Calculated properties

Compound  Symmetry  Case  Functional  Remark  Result
CoNi3SiV3  Pm  -  PBEsol  -  theoretical density 7.559 g/cm^3; nearest-neighbor distance averaged over all atoms 2.378 Å; cell length a 4.561 Å; unit-cell edge length b 4.027 Å; lattice parameter c 4.978 Å; lattice parameter β (conventional cell) 91.90 degrees
FeBC  P6$_3$mc, No. 186  lattice fixed to that of OsBC  PBEsol  -  net magnetic moment μ 1.0 μB/atom
SnMg$_2$SiO$_6$  Cm, No. 8  -  SevenNet-l3i5 (machine-learned potential)  -  enthalpy of formation -2.3 eV/atom
InP$_2$N$_3$  Cm, No. 8  -  PET-OMAD-S (machine-learned potential)  -  V/N 14 Å3/atom
ZnCd$_3$S$_4$  Pm, No. 6  under biaxial strain of -0.5% in the (001) plane  PET-MAD-S 1.6 (machine-learned potential)  -  E$_{strained}$ − E$_{unstrained}$ 0.387 meV per atom; mean in-plane stress σ$_∥$ (positive = tensile) -0.524 GPa
NiF$_2$  P4$_2$/mnm, No. 136  lattice fixed to that of VF$_2$  PBE  without LO-TO splitting  highest optical phonon frequency at Γ 415 cm^-1
NiSb$_2$  Pnnm, No. 58  under biaxial strain of -0.5% in the (010) plane  PBE  -  distance from Ni to its farthest first-shell neighbor 2.588 Å; relative change in the (010) interplanar spacing 0.281 %
Ta$_3$LaPb$_3$O$_{12}$  R3m, No. 160  -1% axial strain in the [0001] direction  PET-OMAD-S+D3(BJ) (machine-learned potential)  -  V/N 13 Å3/atom
TaWRe  Amm2  -  MACE-MPA-0 (machine-learned potential)  -  V/N 16 Å3/atom
PtIrSi$_2$  Pmm2, No. 25  -  PBE  -  average DOS within approximately ±0.4 eV of the Fermi level 0.337 states/eV per atom
HfLi$_8$O$_6$  R-3, No. 148  under biaxial strain of +3% in the (0001) plane  HSEsol  -  calculated band gap E$_g$ 6.9 eV
Ti$_3$SiO$_4$  Imm2, No. 44  -  vdW-DF-cx  doubtful: it includes the strain energy of another functional's geometry  enthalpy of formation -2.3 eV/atom
Ni$_3$IrSi$_8$  R-3m, No. 166  -  r²SCAN  -  average DOS within approximately ±0.4 eV of the Fermi level 0.224 states/eV per atom
MoWN$_2$  Imm2, No. 44  -1% axial strain in the [100] direction  PET-OMAD-S (machine-learned potential)  -  V/N 10 Å3/atom
BVC2  P63mc  -  optB88-vdW  doubtful: it includes the strain energy of another functional's geometry  enthalpy of formation 0.3 eV/atom
TiNbSi4  F222  -0.75% biaxial strain in the (001) plane  PBE  -  calculated band gap E$_g$ 0.0 eV
Al$_2$Ta$_3$Ti$_3$C$_4$  P-3m1, No. 164  (11-20) in-plane biaxial strain of +1.6%, no out-of-plane cell relaxation  PBE  -  nearest-neighbor distance averaged over all atoms 2.288 Å; minimum first-shell coordination distance d$_{min}$ of C 2.095 Å; distance from C to its farthest first-shell neighbor 2.250 Å
Mo$_2$SSe$_2$Te  P3m1, No. 156  (0001) in-plane biaxial strain of +1.5%, no out-of-plane cell relaxation  GW (G₀W₀@PBE)  doubtful  calculated minimum direct band gap 1.618 eV
CdZn3SeTe3  P3m1  at 4.5 GPa  r²SCAN  without LO-TO splitting  highest optical phonon frequency at Γ 220 cm^-1
Co$_2$Fe$_2$EuGe$_2$  Pnnm, No. 58  -  PBE+U  -  cell length a 6.810 Å; unit-cell edge length b 7.828 Å; lattice parameter c 3.987 Å
Sn2FeNbO6  P4/mmm  at 3 GPa  PBEsol  -  net magnetic moment μ 0.2 μB/atom
Cd$_2$Zr  I4/mmm, No. 139  under biaxial strain of -3% in the (001) plane  PBE  -  lowest optical phonon frequency at Γ (imaginary shown as negative) 80.34 cm^-1
cubic Na3PSe4  I-43m  -  HSE06@PBE  -  calculated minimum direct band gap 2.085 eV
NaTi2O3  P-3m1  -2.4% uniaxial strain along [11-20]  LDA  -  average DOS within approximately ±0.2 eV of the Fermi level 0.330 states/eV per atom
rhombohedral BaTiO3  R3m  -1.6% biaxial strain in the (10-10) plane  rigid-ion Morse (force field)  doubtful  E$_{strained}$ − E$_{unstrained}$ 6.991 meV per atom; mean in-plane stress σ$_∥$ (positive = tensile) -5.587 GPa
Tb5Fe19B6  P6/mmm  -  PBE  -  V/N 13 Å3/atom
AlGa$_2$As$_3$  Imm2, No. 44  (001) in-plane biaxial strain of +2%, no out-of-plane cell relaxation  PET-OMAD-S+D3(BJ) (machine-learned potential)  -  E$_{strained}$ − E$_{unstrained}$ 8.225 meV per atom; mean in-plane stress σ$_∥$ (positive = tensile) 2.856 GPa
Sn$_2$Pb$_2$Au  Ccc2, No. 37  under biaxial strain of +1% in the (001) plane  r²SCAN  -  calculated band gap E$_g$ 0.0 eV
SnCu$_2$O$_4$  Fd-3m, No. 227  -  PBE  doubtful: it includes the strain energy of another functional's geometry  enthalpy of formation -0.8 eV/atom
Ta$_2$O$_5$  Pmmn, No. 59  under biaxial strain of +1.5% in the (100) plane  PBEsol  doubtful  CBM effective mass 0.47 m_0
NbTaFe$_2$O$_8$  Imm2, No. 44  -  PBEsol  not the ground state  theoretical density 6.389 g/cm^3; nearest-neighbor distance averaged over all atoms 1.944 Å; cell length a 6.621 Å; unit-cell edge length b 6.632 Å; lattice parameter c 6.079 Å; average distance from the Fe site to its 6 nearest neighbors 2.024 Å
Mg$_2$PBr  R3m, No. 160  under biaxial strain of -3% in the (11-20) plane  GW (G₀W₀@PBE)  -  calculated minimum direct band gap 1.187 eV